{"compound": "monoclinic ordered Cd₀.₂Mg₀.₄Zn₀.₄Se₀.₂Te₀.₈", "space_group": "Cm", "method": "r2SCAN meta-GGA", "average electron effective mass [m0]": 0.17}
{"compound": "trigonal CdAg₃KC₆N₆", "space_group": "P312", "system": "under biaxial strain of +1.5% in the (0001) plane, other dimensions fixed", "method": "DFT (PBEsol)", "average electron effective mass [m0]": 0.54}
{"compound": "triclinic C₉Fe₃O₉Te₂", "space_group": "P1̄", "system": "under 1 GPa", "method": "HSE06 hybrid DFT", "average electron effective mass [m0]": 3.94}
{"compound": "orthorhombic TaLaN₂O", "space_group": "Fmmm", "system": "-0.75% biaxial strain parallel to (001)", "method": "DFT (PBEsol)", "average electron effective mass [m0]": 0.35}
{"compound": "rhombohedral Al₄ZnP₄S", "space_group": "R3m", "method": "MVS", "average electron effective mass [m0]": 0.35}
{"compound": "monoclinic ScYSe₂O₆F₂", "space_group": "Pm", "system": "under biaxial strain of +1.6% in the (010) plane, other dimensions fixed", "method": "r2SCAN meta-GGA", "remark": "doubtful", "average electron effective mass [m0]": 2.09}
{"compound": "BaSeP2O8", "space_group": "C2/m", "method": "DFT (PBEsol)", "remark": "doubtful", "average electron effective mass [m0]": 0.99}
{"compound": "triclinic C₁₆H₁₀ZnN₄O₂", "space_group": "P1̄", "system": "under 3 GPa", "method": "vdW-DF3-opt2", "remark": "doubtful", "average electron effective mass [m0]": 5.51}
{"compound": "trigonal Ti₂N₂O", "space_group": "P3̄m1", "method": "HSE06 hybrid DFT", "average electron effective mass [m0]": 0.61}
{"compound": "trigonal SiSe₂", "space_group": "P3̄m1", "system": "+2.25% biaxial strain parallel to (0001)", "method": "DFT-LDA", "remark": "doubtful: the gap is so narrow that the bands may be inverted", "average electron effective mass [m0]": 0.27}
{"compound": "rhombohedral Ga₂CdAsPO₇", "space_group": "R3", "method": "DFT (PBEsol)", "average electron effective mass [m0]": 0.73}
{"compound": "NiTiO3", "space_group": "R32", "system": "R32 order with 88% unlike pairs", "method": "r2SCAN meta-GGA", "remark": "not the ground state; doubtful", "average electron effective mass [m0]": 4.98}
{"compound": "monoclinic calcium lead oxide (CaPb₂O₅)", "space_group": "C2/c", "method": "mBJ", "average electron effective mass [m0]": 0.34}
{"compound": "rhombohedral CsSe₃Cl", "space_group": "R3m", "method": "DFT (PBEsol)", "average electron effective mass [m0]": 2.41}
{"compound": "cubic intermetallic LiTiRhSn", "space_group": "F4̄3m", "method": "M06-SX", "average electron effective mass [m0]": 7.28}
{"compound": "triclinic SnCuLiMgSTe₃", "space_group": "P1", "method": "rSCAN", "remark": "doubtful", "average electron effective mass [m0]": 0.20}
{"compound": "orthorhombic rubidium telluride (RbTe)", "space_group": "Pbam", "system": "uniaxial [100] strain of +1.6%", "method": "r2SCAN meta-GGA", "remark": "doubtful", "average electron effective mass [m0]": 0.94}
{"compound": "monoclinic ordered ZnS₀.₅Se₀.₅", "space_group": "Cm", "system": "uniaxial [100] strain of -1%", "method": "DFT (PBEsol)", "average electron effective mass [m0]": 0.13}
{"compound": "orthorhombic ordered SnSe₀.₅Te₀.₅", "space_group": "Pmn2₁", "system": "+2.4% uniaxial deformation along [100], cell otherwise fixed", "method": "rev-vdW-DF2", "average electron effective mass [m0]": 0.21}
{"compound": "monoclinic barium calcium molybdenum oxide (Ba₂CaMoO₆)", "space_group": "C2/m", "method": "HSE06 hybrid DFT", "remark": "doubtful", "average electron effective mass [m0]": 0.86}
{"compound": "monoclinic ordered Sc₀.₇₅In₀.₂₅N", "space_group": "C2/c", "method": "r2SCAN meta-GGA", "average electron effective mass [m0]": 0.43}
{"compound": "trigonal Al₃ScS₄F₄", "space_group": "P3m1", "method": "rVV10", "average electron effective mass [m0]": 0.99}
{"compound": "monoclinic HfGeN₂O", "space_group": "Cc", "system": "under biaxial strain of -1.5% in the (001) plane, other dimensions fixed", "method": "r2SCAN meta-GGA", "average electron effective mass [m0]": 0.59}
{"compound": "alpha-cristobalite GeO₂", "space_group": "P4₁2₁2", "system": "-2.4% uniaxial deformation along [110], cell otherwise fixed", "method": "DFT-LDA", "average electron effective mass [m0]": 0.42}